[PBE0@PBE] Zn2SSe (space group P-4m2), -1.2% uniaxial strain along [001]: calculated energy band gap = 3.3 eV
[vdW-DF-cx] trigonal Ag₅CuSn₆ (space group P-3m1, No. 164), -1% biaxial strain in the (0001) plane: cell volume per atom = 22 Å^3/atom
[r2SCAN+D3(BJ)] demicheleite-(Cl) (bismuth thiochloride) (space group Pnma, No. 62), +0.5% biaxial strain in the (001) plane: longest Cl bond length in the first coordination shell = 2.906 Å, out-of-plane strain normal to (001) = -0.766 %
[DFT-PBEsol] monoclinic IrNi₃Si₄ (space group Pm, No. 6): density of states within about 0.2 eV of the Fermi energy = 0.267 states/eV per atom